As5BiS2Te7 (Cm) by r2SCAN+D3(BJ) → directionally averaged hole effective mass (harmonic mean) 0.306 mₑ
Co3Ni2PtW2 (Pmm2), under uniaxial strain of -1.5% in the [001] direction by HSE06 → average DOS within approximately ±0.2 eV of the Fermi level 0.438 states/eV per atom, E_strained − E_unstrained 2.147 meV/atom, uniaxial stress (tension positive) -4.269 GPa
C7H8Cl2O4 (C2) by rev-vdW-DF2 → conduction-band effective mass 5.25 mₑ
CrIrTe (Cmcm) by HSE06+D3(BJ) → formation energy from the elements 0.08 eV atom⁻¹
C5H6N2Se4 (P-1), pressurized to 6 GPa by HSE06+D3(BJ) → calculated VBM–CBM gap 0.00 eV
NiV8 (I4/mmm) by r²SCAN → formation energy from the elements -0.07 eV atom⁻¹
Se10Sn2TiZr2 (P3m1) by r2SCAN+rVV10 → volume 25.3 Å^3/atom
Al3As2In3Sb4 (P3m1) by SG4 → Hill-averaged shear modulus G_H 24.06 GPa, modulus of elasticity (Hill average) 62.64 GPa, elastic tensor component C11 86.93 GPa, elastic tensor component C12 39.88 GPa, elastic tensor component C13 29.07 GPa, elastic tensor component C33 103.9 GPa
HfScZn4 (P63mc) by PET-OMAD-S (machine-learned potential) → elastic tensor component C44 49.15 GPa, ν_VRH 0.274, polycrystalline P-wave velocity 4.454 km s⁻¹, polycrystalline shear wave velocity 2.486 km s⁻¹, elastic Debye temperature θ_D 327.4 K
K2CdGe (Cmcm), at 1 GPa by SCAN+rVV10 → calculated E_g^dir 0.420 eV
Fe2Ni3Pd3 (Pmmm), (001) plane strained biaxially by -1% by PBEsol → longest Fe bond length in the first coordination shell 2.668 Å, perpendicular strain ε_⊥ along the (001) normal 1.197 %
C7H3F2P (P2_1/m) by r2SCAN+D3(BJ) (remark: doubtful: two programs disagree under rVV10) → lattice constant c 11.46 Å
AgCl3K (R-3c), initially R-3c by SCAN+rVV10 → volume 24.9 Å^3/atom
Ag12BiIn3 (Im-3m), uniaxially strained by -3.6% along [001], zero transverse strain by r²SCAN → E_strained − E_unstrained 8.408 meV/atom, uniaxial stress (tension positive) -3.902 GPa
NbTiW4CN5 (Pm) by PBEsol → average DOS within approximately ±0.4 eV of the Fermi level 0.307 states/eV per atom
CrCsTe2 (R3m), pressurized to 1.5 GPa by LDA → calculated VBM–CBM gap 0.37 eV
L12 FePt3, under uniaxial strain of -0.8% in the [111] direction by PBEsol (remark: not the ground state) → total magnetic moment per atom 1.06 Bohr magnetons per atom [experiment: unstrained FePt3 (disordered, Fm-3m): saturation moment per atom 1 μB (disordered by plastic deformation, 24.9 at.% Fe)]
AlLu4Mg3 (P4/mmm), (001) plane strained biaxially by -1.2% by r²SCAN → volume 24.3 Å^3/atom
Ge2Mn2Np (I4/mmm) by PBEsol (remark: not the ground state) → total magnetic moment per atom 1.45 Bohr magnetons per atom
Be4Mg3STe6 (R3m) by r²SCAN → density 4.190 g/cm³, mean nearest-neighbour (NN) spacing 2.447 Å, lattice constant a 4.145 Å, lattice constant c 72.44 Å, average of the 4 shortest interatomic distances from the Be site 2.479 Å
AgCsSe3U (Cmcm) by HSE06 → maximum site-projected spin moment 1.952 μB
I6NbRb2 (Fm-3m) by PBEsol → formation energy from the elements -1.11 eV atom⁻¹
TiV4W (F-43m) by PBEsol → B_0 206 GPa
Ba3Hf2Se7 (I4/mmm) by LDA (remark: doubtful: it includes the strain energy of another functional's geometry) → formation energy from the elements -1.79 eV atom⁻¹
Cl5CuNa4 (R3m) by vdW-DF-C09 (remark: doubtful: it includes the strain energy of another functional's geometry) → formation energy from the elements -1.61 eV atom⁻¹
MnMoP2 (P6_3/mmc) by AM05+SOC → average DOS within approximately ±0.2 eV of the Fermi level 0.577 states/eV per atom, maximum site-projected spin moment 1.837 μB, magnitude of the largest atomic orbital magnetic moment 0.004 μB
TiZnGa (P63/mmc) by r²SCAN → elastic tensor component C33 202.7 GPa, elastic tensor component C44 95.47 GPa, ν_VRH 0.213, polycrystalline P-wave velocity 5.976 km s⁻¹, polycrystalline shear wave velocity 3.607 km s⁻¹, elastic Debye temperature θ_D 480.8 K
CdIn4P4S (R3m), (0001) plane strained biaxially by +2% by HSE06 → lattice constant a 4.252 Å, lattice constant c 50.56 Å, density 4.579 g/cm³, mean nearest-neighbour (NN) spacing 2.553 Å, smallest first-neighbour distance of indium 2.505 Å, longest In bond length in the first coordination shell 2.579 Å
As2CrZr6 (P-62m), pressurized to 15 GPa by PBEsol+DMFT → largest persistent d-electron local moment in the paramagnet 0.233 μB, max. d-shell μ_inst 1.961 μB, m*/m_band 1.048
C3Ge5Si7Sn (R3m), +1.5% shear, axes [1-100] and [11-20] by LDA → average DOS within approximately ±0.4 eV of the Fermi level 0.107 states/eV per atom
ZrTa2WC4 (C2/m) by vdW-DF-cx (remark: doubtful: it includes the strain energy of another functional's geometry) → formation energy from the elements -0.58 eV atom⁻¹
IrNi2PtTi2Zn2 (P-4m2) by r²SCAN → average DOS within approximately ±0.2 eV of the Fermi level 0.574 states/eV per atom